First-principles data

When Li2TaSbN4 in C2/m is calculated with GGA-PBE (remark: doubtful), the harmonic average of the effective mass of holes over crystal directions is 0.960 m_0. We ran PBEsol+D3(BJ) on Zn₂InAl₃O₈ in Cm (uniaxial [100] strain of -1%) (remark: doubtful) and found that its harmonic average of the effective mass of holes over crystal directions is 2.180 m_0. When LiVF₃ in R-3 (+0.5% equibiaxial strain in (0001)) is calculated with WC, the calculated smallest direct gap is 2.151 eV. We ran PBE+D3 on half-Heusler MgAuSn (uniaxial [110] strain of +2.4%) and found that its calculated energy gap is 0.00 eV. When BaCaTi₂O₆ in P4/mmm (P4/mmm-ordered, unlike-pair fraction 33%) is calculated with DFT-LDA, the mean atomic volume is 11.7 Å^3/atom. We ran GGA-PBE on HgZn₂SSe₂ in Imm2 and found that its mean atomic volume is 24.6 Å^3/atom. When manganese(II) chromite in I4₁md is calculated with GGA-PBE, the highest spin moment of any atom is 3.728 Bohr magnetons. We ran GGA-PBEsol on YInN2 in R-3m and found that its low-frequency dielectric constant is 36.4. When WCr7N8 in P3m1 is calculated with GGA-PBEsol, the near-Fermi-level density of states (DOS, window half-width ≈ 0.4 eV) is 0.640 states/eV per atom. When a 2D sheet of SnPtS₄ (in-plane strain: +2%, biaxial) is calculated with GGA-PBE, the ionization potential (IP) is 6.26 eV. When Al₃N₂Sb in P3m1 is calculated with SevenNet-l3i5 (machine-learned potential), the mean atomic volume is 15.7 Å^3/atom. We ran r²SCAN+D3(BJ) on Ga₅InSb₆ in P3m1 (remark: doubtful: it includes the strain energy of another functional's geometry) and found that its ΔHf is -0.21 eV atom⁻¹. When In₄GaNAs₄ in I4mm is calculated with GGA-PBE (remark: doubtful), the near-Fermi-level density of states (DOS, window half-width ≈ 0.2 eV) is 0.429 states/eV per atom. We ran DFT-LDA on Ga₃Al₂Sb₅ in R3m (uniaxially strained by +3% along [1-100], zero transverse strain) and found that its ΔE vs. the undeformed cell is 8.054 meV per atom and its uniaxial stress σ (positive in tension) is 2.987 GPa. We ran optB88-vdW on Sc₂Ge₂S₅ in P-3m1 (remark: doubtful) and found that its electron band mass is 1.50 m_0. We ran GGA-PBEsol on a 2D sheet of HgAu₂SiS₄ and found that its calculated energy gap is 0.93 eV.